Simulation summary

ordered W0.5Mo0.5Se2 in P-6m2 by rev-vdW-DF2 -> atomic volume 21 Å3/atom
BaPd2P2 in P4/mmm, at 2 GPa by GGA-PBE -> atomic volume 20 Å3/atom